{"formula": "hydroxylated monoclinic ZrO2(-111), with 2.3 terminal OH, 2.3 bridging OH and 2.3 H2O per nm²", "case": "Si atom (in SiH3; bonded to 3 H, and to O of the surface) of the adsorbed product of the step O-H* + SiH3(NiPr2) → O-SiH3* + HNiPr2, coverage 0.75 per nm²", "xc": "r²SCAN+rVV10", "remark": "the product may have lower forms", "distance from Si to its nearest bonded H neighbour [Å]": 1.48, "max. Si-H bond distance [Å]": 1.51, "Si–O bond length to the surface [Å]": 1.62, "z − z(top heavy atom of the adsorbate-free surface) [Å]": 0.7}